DFT results

formula & space group & system & theory & remark & result \\
\hline
rhombohedral beryllium cadmium selenide BeCd4Se5 & R3m, #160 & - & DFT-PBEsol & doubtful & mean electronic dielectric constant ε∞ 7.588; κl,avg (300 K) 1.870 W/mK; basal-plane (⊥ c) lattice thermal conductivity at T = 300 K 1.808 W/mK; c-axis component of the lattice thermal conductivity tensor at 300 K 1.993 W/mK; isotopically pure lattice thermal conductivity κ_pure at 300 K, averaged over x, y and z 1.894 W/mK; n∞ (orientational average) 2.755 \\
orthorhombic Al4 P3 Sc1 Se3 & Pmm2, #25 & - & SCAN+rVV10 & - & V/N 23.5 Å3/atom \\
monoclinic yttrium hafnium zirconium nitride Y4HfZrN6 & C2/m, #12 & -3.6% isotropic strain within the (001) plane & DFT-r2SCAN & - & density of electronic states g(E) within roughly 0.4 eV on either side of the Fermi level 0.181 states/eV per atom; E_strained − E_unstrained 51.62 meV per atom; average in-plane stress (tensile positive) -17.89 GPa \\
orthorhombic Ag2 Ga4 Hg1 La2 Zn1 & C222, #21 & - & DFT-PBEsol & - & V/N 20.4 Å3/atom \\
orthorhombic magnesium palladium antimonide MgPd2Sb & Immm, #71 & - & DFT-PBEsol & - & V/N 16.8 Å3/atom \\
ScNb2Mn3 & P4/mmm & - & DFT-r2SCAN & doubtful: the run may have ended in a false, metastable or unconverged electronic or spin state & V/N 15.2 Å3/atom \\
orthorhombic intermetallic V5Al & Cmmm, #65 & - & DFT-PBEsol & - & V/N 13.3 Å3/atom \\
hexagonal barium palladium copper phosphide Ba2PdCuP2 & P-6m2, #187 & - & DFT-r2SCAN & - & phonon contribution to the basal-plane electrical resistivity at 300 K 21.55 μΩ-cm; phonon-limited resistivity along the c axis at 300 K 12910 μΩ-cm; electron-phonon coupling constant λ 0.295; electron mean free path (EMFP) at 300 K 10.73 nm \\
tetragonal copper(II) oxide (CuO) & P42/mmc, #131 & -1.6% strain applied along the [100] axis & DFT-r2SCAN & - & calculated band gap 0.00 eV \\
orthorhombic barium bismuth selenide BaBiSe3 & Imma, #74 & - & optB88-vdW & - & bulk elastic modulus 41 GPa \\
trigonal ordered Sn0.25Ge0.75 & P3m1, #156 & [11-20] axis strained by -3%, remaining dimensions unchanged & GFN1-xTB (tight binding) & - & E_strained − E_unstrained 7.487 meV per atom; uniaxial stress (tension positive) -3.117 GPa \\
monoclinic zinc nitride ZnN6 & P21/c, #14 & - & rVV10 & - & lowest ω_opt(Γ) (< 0 if imaginary) 31.24 cm-1 \\
hexagonal sodium silver gold selenide Na2AgAuSe2 & P-6m2, #187 & - & MACE-MPA-0 (machine-learned potential) & - & E_f -0.58 eV atom⁻¹ \\
tetragonal sodium lithium telluride NaLiTe & P4/nmm, #129 & - & DFT (LDA) & - & E_f -1.01 eV atom⁻¹ \\
Mg2Zn3SSe4 & R3m & -0.8% biaxial strain in the (10-10) plane & PBE0 & - & V/N 23.4 Å3/atom \\
trigonal Ca1 O6 Pb1 Se1 & P312, #149 & - & DFT (LDA) & - & V/N 12.7 Å3/atom \\